{"formula": "CuKTe2", "sg": "P21/c", "case": "temperature: 300", "xc": "HSE06", "c-axis κ_l at T = 300 K obtained by solving the BTE at the HSE06 level [W/mK]": 0.37, "κ_L enhancement of the isotopically pure crystal over natural abundance at 300 K in HSE06 [%]": 0.32}
{"formula": "ZrOTe", "sg": "P4/nmm", "case": "temperature: 300", "xc": "HSE06+D3", "c-axis κ_l at T = 300 K obtained by solving the BTE at the HSE06 level [W/mK]": 2.81}
{"formula": "BeLiAs", "sg": "P4/nmm", "case": "temperature: 300", "xc": "HSE06", "c-axis κ_l at T = 300 K obtained by solving the BTE at the HSE06 level [W/mK]": 5.11}
{"formula": "indium monoxide", "sg": "I4/mmm", "case": "temperature: 300", "xc": "HSE06", "c-axis κ_l at T = 300 K obtained by solving the BTE at the HSE06 level [W/mK]": 20.24}
{"formula": "SnZnCu2Te3Se", "sg": "Cm", "case": "temperature: 300", "xc": "HSE06", "c-axis κ_l at T = 300 K obtained by solving the BTE at the HSE06 level [W/mK]": 6.14}
{"formula": "magnesium orthotellurate", "sg": "R-3", "case": "temperature: 300", "xc": "HSE06", "c-axis κ_l at T = 300 K obtained by solving the BTE at the HSE06 level [W/mK]": 7.57}
{"formula": "lutetium sulfide", "sg": "R-3c", "case": "temperature: 300", "xc": "HSE06", "c-axis κ_l at T = 300 K obtained by solving the BTE at the HSE06 level [W/mK]": 7.31}
{"formula": "Ti(CO3)2", "sg": "Pa-3", "case": "temperature: 300", "xc": "HSE06", "c-axis κ_l at T = 300 K obtained by solving the BTE at the HSE06 level [W/mK]": 1.45}
{"formula": "PdBa4O6", "sg": "R-3c", "case": "temperature: 300", "xc": "HSE06", "c-axis κ_l at T = 300 K obtained by solving the BTE at the HSE06 level [W/mK]": 3.08}
{"formula": "Sc3LaTe6", "sg": "P21/m", "case": "temperature: 300", "xc": "HSE06", "c-axis κ_l at T = 300 K obtained by solving the BTE at the HSE06 level [W/mK]": 1.59}
{"formula": "Tb2TeS2", "sg": "Pnma", "case": "temperature: 300", "xc": "HSE06", "c-axis κ_l at T = 300 K obtained by solving the BTE at the HSE06 level [W/mK]": 1.60}
{"formula": "wurtsalt ZnZrN2", "sg": "P3m1", "case": "temperature: 300", "xc": "HSE06", "c-axis κ_l at T = 300 K obtained by solving the BTE at the HSE06 level [W/mK]": 8.90}